Simulation summary

CuAu-I Ga0.5Al0.5As, substitutional Pd on the Al site (Pd_Al), alloy with ordered site occupancies / r²SCAN with HSE06 band edges (remark: a further charge may be stable) / max. stable charge state q 1 e / lowest stable charge state -2 e
Ni(iPr-amd)2 adsorbed on Ni/Si-terminated NiSi(111) precovered with 2.6 H per nm², 1.54 nm² cell, iPr-amd: N,N'-diisopropylacetamidinate / r²SCAN+rVV10//rev-vdW-DF2 (remark: the same calculation in rev-vdW-DF2 missed its lab check on clean surfaces; the layer rearranges into a higher form than its reference, and a lower one may exist) / adsorption energy ΔE_ads (exothermic negative) -3.79 eV
PbZrO3 (Pbam), Br on O's site, on the 4f site with 2 Zr neighbours at a mean 2.05 Å, in the growth that favours it most, with chemical potentials relative to the elements of -1.92 eV for Br and -2.49 eV for O / r²SCAN with HSE06 band edges (remark: a lower state may be missing; not converged with the cell's size; not checked against measurements) / formation energy (charge +1, Fermi level at VBM) 0.82 eV / formation energy (charge -1, Fermi level at VBM) 7.98 eV / defect formation enthalpy with the Fermi energy at midgap 2.74 eV
HfO2(-111) (monoclinic, clean surface), surface O atom (bonded to 2 Hf, and to W of the adsorbate; 0.2 Å above the adsorbate-free surface's top heavy atom) beside the adsorbed product of the step WF6 → WF5* + F*, coverage = 0.76/nm2 / PBEsol ΔSCF on r²SCAN+rVV10 geometries (remark: its lab check passed, but had no case like this; the product may have lower forms) / binding energy E_b of the oxygen 1s level with respect to the vacuum level of the surface without adsorbates (calibrated to one measured line) 536.37 eV / XPS chemical shift of O 1s from the substrate component 0.72 eV
diffusion of the pair of substitutional B and a vacancy on Si sites along the Σ3 (111)[1-10] symmetric tilt grain boundary in fluorite NiSi2 / PBEsol (remark: not checked against measurements) / migration activation energy E_a,m parallel to [1-10] 1.27 eV / migration activation energy E_a,m parallel to [11-2] 1.27 eV / excess migration barrier over bulk for the easiest direction -0.15 eV / migration barrier in the easiest direction minus the bulk's, plus the segregation energy 0.70 eV
vitreous InGaZnO4, reaction In-O + NH3 → In-NH2 + H-O of one molecule with one In-O bond, one representative bond of length 2.14 Å between the attacked In (bound to 6 O) and the departing O (bound to 1 Ga and 2 In, at 120° and 131° to the bond) / PBE0-D3(BJ) on r²SCAN+rVV10 geometries (remark: not checked against measurements; a learned potential made the glass; other bonds change too; the search is unsure in glasses with a metal) / insertion energy of the intact molecule from the gas phase to a site beside the bond in the empty glass 1.67 eV
short-circuited Rh/o-Hf0.5Zr0.5O2/Rh heterostructure (polar Pca2_1 phase, all layers (111)-oriented), 6 cation planes thick, ordered alloy, fcc Rh strained to fit the film, abrupt single-domain model, polarization counted from cubic fluorite, with 1/2 F added for each outermost cation at its top interface, polarized away from the top interface / PBEsol on r²SCAN+rVV10 geometries (remark: not checked against measurements) / electric field in the film perpendicular to the interfaces (positive in the polarisation direction) 0.5 MV/cm
α-Al2O3 (R-3c), Sn on Al's site, net spin 0 μB at charge +1 and 1 μB at charge 0 / HSE06 (remark: one charge is never the lowest (negative U); such values missed their lab check) / Franck–Condon shift d_FC in charge state +1, from the geometry of charge state 0 1.80 eV / Huang–Rhys factor on the q = +1 potential energy surface, starting from the q = 0 structure 35 / effective vibrational quantum ħΩ at charge +1 along the generalized coordinate Q between charge states +1 and 0 44 meV / Franck–Condon shift d_FC in charge state 0, from the geometry of charge state +1 1.77 eV / Huang–Rhys factor on the q = 0 potential energy surface, starting from the q = +1 structure 35 / effective vibrational quantum ħΩ at charge 0 along the generalized coordinate Q between charge states +1 and 0 44 meV
free-standing 2H-WS2 monolayer with an adsorbed As atom / rev-vdW-DF2 (remark: not checked against measurements) / neutral defect formation energy relative to bulk As 2.73 eV
beta-SiC, interstitial Zr atom (Zr_i), minimum-energy geometry along the jump path / HSE06 (remark: a rival form or path lies close; not checked against measurements) / relaxation volume ΔV_rel of the +2 charge state, Fermi energy at the valence band edge 18.8 Å3 / relaxation volume ΔV_rel of the +2 charge state, Fermi energy at the conduction band edge 17.9 Å3
interstitial O near the interface of Al2O3 on GaN(0001), 2.2 Å into the GaN from interface 1, the Ga face, (0001), of GaN against Al2O3, bonded to 4 Ga at charge +2, bonded to 3 Ga at charge -2 / HISS (remark: one site in one model; not converged with the cell's size; the same calculation in HSE06 missed its lab check) / effective correlation energy U for defect charge q = -1 -1.46 eV
a-InGaZnO (In:Ga:Zn = 2:1:2), O atom (bonded to 1 In and 2 Zn; 3.78 Å from the defect) at an O vacancy with one H 3.5 Å away (charge -1; as H on metal; the missing O was bonded to 2 In and 1 Zn; the metals nearest to the vacant site are In at 1.6 Å, Zn at 1.7 Å, Zn at 1.8 Å, In at 3.6 Å and Zn at 4.0 Å) / LAK on r²SCAN geometries (remark: such values missed their lab check; a learned potential made the glass; metals trap two of the electrons, and in HSE06 such forms are almost never as stable as charge +1) / ¹⁷O quadrupolar coupling constant C_Q 4.57 MHz